Calculated properties

Au₂SnTe₃ (Cmc2₁) was studied in r²SCAN, where its volumetric mass density equals 7.613 g/cm3, its nearest-neighbor distance averaged over all atoms equals 2.735 angstrom, its unit cell dimension a equals 13.48 angstrom, its b-axis length equals 7.794 angstrom, its c lattice constant equals 7.437 angstrom and its average distance from the Au site to its 4 nearest neighbors equals 2.734 angstrom.
LiCuHgSiS4 (I-4) was studied in HSE06, where its volumetric mass density equals 4.442 g/cm3, its nearest-neighbor distance averaged over all atoms equals 2.247 angstrom, its unit cell dimension a equals 5.476 angstrom, its c lattice constant equals 10.65 angstrom and its average distance from the Li site to its 4 nearest neighbors equals 2.402 angstrom.
Within PBEsol, Mn₃CdO₄ (R3̄m) is found to have a volumetric mass density of 6.330 g/cm3, a nearest-neighbor distance averaged over all atoms of 2.237 angstrom, a unit cell dimension a of 6.378 angstrom, a c lattice constant of 7.624 angstrom and an average distance from the Mn site to its 6 nearest neighbors of 2.237 angstrom.
Sc₂CoPb (P4/mmm) was studied in PBEsol, where its volumetric mass density equals 7.658 g/cm3, its nearest-neighbor distance averaged over all atoms equals 2.805 angstrom, its unit cell dimension a equals 3.153 angstrom, its c lattice constant equals 7.764 angstrom and its average distance from the Pb site to its 14 nearest neighbors equals 3.319 angstrom.
Sn₂SiSSe₅ (P3m1) was studied in r2SCAN+rVV10, where its volumetric mass density equals 5.287 g/cm3, its nearest-neighbor distance averaged over all atoms equals 2.608 angstrom, its unit cell dimension a equals 3.681 angstrom, its c lattice constant equals 18.53 angstrom and its average distance from the Si site to its 6 nearest neighbors equals 2.490 angstrom.
Within PBEsol, ScNiNS (P4/mmm) is found to have a volumetric mass density of 4.944 g/cm3, a nearest-neighbor distance averaged over all atoms of 2.243 angstrom, a unit cell dimension a of 3.172 angstrom, a c lattice constant of 4.999 angstrom and an average distance from the S site to its 6 nearest neighbors of 2.328 angstrom.
Within PBEsol, Ni₂AuSn (P4/mmm) is found to have a volumetric mass density of 12.63 g/cm3, a nearest-neighbor distance averaged over all atoms of 2.663 angstrom, a unit cell dimension a of 4.078 angstrom, a c lattice constant of 3.425 angstrom and an average distance from the Ni site to its 12 nearest neighbors of 2.736 angstrom.
Hf₅NbCo₄ (P4/mmm) was studied in r²SCAN, where its volumetric mass density equals 12.10 g/cm3, its nearest-neighbor distance averaged over all atoms equals 2.769 angstrom, its unit cell dimension a equals 3.162 angstrom, its c lattice constant equals 16.76 angstrom and its average distance from the Nb site to its 8 nearest neighbors equals 3.009 angstrom.
Within r²SCAN, Ga₅Al₃NSb₇ (Pmm2) is found to have a volumetric mass density of 5.125 g/cm3, a nearest-neighbor distance averaged over all atoms of 2.480 angstrom, a unit cell dimension a of 4.204 angstrom, a b-axis length of 8.505 angstrom, a c lattice constant of 11.74 angstrom and an average distance from the N site to its 4 nearest neighbors of 2.155 angstrom.
Within r²SCAN, Mo₄CrW₅Co₂ (C2/m) is found to have a volumetric mass density of 13.67 g/cm3, a nearest-neighbor distance averaged over all atoms of 2.604 angstrom, a unit cell dimension a of 8.620 angstrom, a b-axis length of 5.053 angstrom, a c lattice constant of 8.699 angstrom and a conventional unit-cell parameter β of 109.2 degrees.
Within PBEsol, HfIr₆Sn (P4/mmm) is found to have a volumetric mass density of 19.86 g/cm3, a nearest-neighbor distance averaged over all atoms of 2.767 angstrom, a unit cell dimension a of 3.932 angstrom, a c lattice constant of 7.845 angstrom and an average distance from the Ir site to its 12 nearest neighbors of 2.778 angstrom.
Within r²SCAN, In₃AlP₃As (Pm) is found to have a volumetric mass density of 4.488 g/cm3, a nearest-neighbor distance averaged over all atoms of 2.475 angstrom, a unit cell dimension a of 7.151 angstrom, a b-axis length of 4.127 angstrom, a c lattice constant of 7.169 angstrom and a conventional unit-cell parameter β of 109.4 degrees.
Within HSE06, Li2HgGeS3Se (P1) (P1 order with 67% unlike pairs) is found to have a volumetric mass density of 4.286 g/cm3 and a nearest-neighbor distance averaged over all atoms of 2.333 angstrom.
Within r²SCAN, NbGeW₂Si₂ (Amm2) is found to have a volumetric mass density of 10.86 g/cm3, a nearest-neighbor distance averaged over all atoms of 2.576 angstrom, a unit cell dimension a of 3.356 angstrom, a b-axis length of 4.287 angstrom, a c lattice constant of 12.53 angstrom and an average distance from the Nb site to its 10 nearest neighbors of 2.728 angstrom.
K₂Au₂ZrTe₄ (C2) was studied in PBEsol, where its volumetric mass density equals 6.279 g/cm3, its nearest-neighbor distance averaged over all atoms equals 2.887 angstrom, its unit cell dimension a equals 12.26 angstrom, its b-axis length equals 12.51 angstrom, its c lattice constant equals 8.005 angstrom and its conventional unit-cell parameter β equals 112.4 degrees.
Within r²SCAN, ScNbCoSi₂ (C2/m) is found to have a volumetric mass density of 5.663 g/cm3, a nearest-neighbor distance averaged over all atoms of 2.409 angstrom, a unit cell dimension a of 9.555 angstrom, a b-axis length of 3.875 angstrom, a c lattice constant of 9.160 angstrom and a conventional unit-cell parameter β of 119.0 degrees.